compound & symmetry & functional & refr. index & birefringence \\
\hline
monoclinic lithium gallium fluoride (Li3GaF6) & No. 12 & PBEsol, of the electrons alone, at long wavelengths & 1.455 & 0.032 \\